Computed values

gas-phase dissociative ionization e⁻ + Mo(vinyl)F5 → Mo(vinyl)F4⁺ + F + 2 e⁻ / PBE0-D3(BJ)//ωB97X-D3(BJ) (remark: not checked against measurements) / thermochemical threshold at 0 K 12.11 eV
am-InGaZnO₄, Ga atom (with a share of the trapped electrons; neighbours O at 1.93, 1.94 and 2.00 Å; nearest metal In at 2.63 Å; 1.86 Å from the defect) at an O vacancy (charge 0; the missing O was bonded to 1 In and 2 Ga; nearest metals Ga at 1.9 Å, In at 2.2 Å, Ga at 3.0 Å, In at 3.0 Å and Zn at 3.5 Å) / LAK on r2SCAN geometries (remark: such values missed their lab check; a learned potential made the glass; includes a lasting rearrangement of the glass; the sign means little, as η is near 1) / ⁷¹Ga quadrupole coupling constant (C_Q) 19.7 MHz / quadrupolar asymmetry parameter ηQ 0.93
SiGe (F-43m) with Sn replacing 3.7% of the Si atoms (8.7×10²⁰ cm⁻³), ordered alloy, periodic dopants in charge state q = 0, undoped lattice parameters from r2SCAN, w/o SOC / r2SCAN meta-GGA (remark: not checked against measurements) / Ω_cell × rms electron–dopant matrix element Mkk′ for k and k′ 1.07 Å⁻¹ apart at 0.12 eV from the band edge 9 eV Å³
gas-phase dissociation Ru(CO)4(thf) → Ru(CO)4 + THF, thf: tetrahydrofuran / r2SCAN-D4//ωB97X-D3(BJ) (remark: not checked against measurements) / BDE(0 K) 0.71 eV
P21/c Hf₀.₅Zr₀.₅O₂ co-doped with 6.25% Al and 6.25% Sc on the cation sublattice, charge-compensated by vacancies on 3.12% of O sites, unstressed, disorder represented by a single Hf₁₄Zr₁₄Al₂Sc₂O₆₂ quasirandom cell / r2SCAN+rVV10 / average dynamical charge of Al, Born (transverse) 3.38 e / average dynamical charge of Hf, Born (transverse) 5.11 e / average dynamical charge of Zr, Born (transverse) 5.18 e / average dynamical charge of Sc, Born (transverse) 3.96 e / average dynamical charge of O, Born (transverse) -2.56 e
HF adsorbed on Si(100)-(2×1), with one OH and one H on each dimer, and every OH on the same side of the row, coverage 0.85 per nm², intact / RPA+rSE@PBEsol//r2SCAN+rVV10 (remark: not checked against measurements) / Ead (negative values indicate attraction to the surface) -0.70 eV
Rb + Nb system (two neutral atoms in free space), energies in the center-of-mass system, classical scattering by the repulsive branch of the lowest state identified / scalar-relativistic LDA (remark: not checked against measurements) / diffusion cross-section Q⁽¹⁾ at E = 100 eV 4.91 Å² / diffusion cross-section Q⁽¹⁾ at E = 300 eV 3.06 Å² / diffusion cross-section Q⁽¹⁾ at E = 1000 eV 1.62 Å² / diffusion cross-section Q⁽¹⁾ at E = 3000 eV 0.844 Å²
gas-phase ligand exchange SiH2I2 + SiH2Cl2 → SiH2ClI + SiH2ClI / transition-state theory with Eckart tunneling on PW6B95-D3(BJ)//ωB97X-D3(BJ) (remark: not checked against measurements) / log10 k at 100 °C (high-pressure limit, k in cm³ molecule⁻¹ s⁻¹) -34.2 / log10 k at 200 °C (high-pressure limit, k in cm³ molecule⁻¹ s⁻¹) -30.1 / log10 k at 300 °C (high-pressure limit, k in cm³ molecule⁻¹ s⁻¹) -27.4 / log10 k at 400 °C (high-pressure limit, k in cm³ molecule⁻¹ s⁻¹) -25.5
individual Ru atom on the (111) surface of Ir / r2SCAN+rVV10 (remark: functionals disagree on its spin) / minimum adatom–Ir distance at the TS of the lowest-barrier hop 2.41 angstrom / elevation above the unadsorbed surface's outermost atom at the activated state of the easiest hop 1.95 angstrom / net Bader charge at the saddle point of the lowest-energy hopping path 0.36 e / abs(ms) of the adatom from Hirshfeld partitioning, saddle point of the lowest-barrier hop 2.45 Bohr magnetons
a-In–Ga–Zn–O with cation ratio In:Ga:Zn = 4:2:3, In atom (bonded to 5 O and 1 H; to 5 O without the defect; 2.14 Å from the defect) at interstitial H (charge -1; as H on metal; nearest metals Zn at 1.6 Å, In at 2.1 Å, In at 2.9 Å, In at 3.0 Å and In at 3.1 Å) / r2SCAN meta-GGA (remark: not checked against measurements; a learned potential made the glass; usually not the lowest form at this charge; without the cell's charged background, about 0.2 eV higher per unit of positive charge; with the core hole its sign may differ) / initial-state In 1s binding energy relative to the average for indium in the defect-free film -0.45 eV / change in the atom's initial-state In 1s binding energy on introducing the defect -0.23 eV
gas-phase protolysis CoCp(CO)2 + HI → CoI(CO)2 + CpH / PBE0-D3(BJ)//ωB97X-D3(BJ) (remark: the same calculation in ωB97M-V missed its lab check on activation energies) / enthalpy of the singlet transition state relative to the separated reactants at 298 K 78.0 kJ mol⁻¹
N₂ at an selenium site in freestanding monolayer 2H-WSe₂ / rev-vdW-DF2 (remark: the same atoms are lower as another defect; such values missed their lab check) / (2-/1-) CTL above the VBM 2.12 eV / (2-/1-) CTL below the CBM -0.52 eV / ε(-1/-2) vs. vacuum -3.19 eV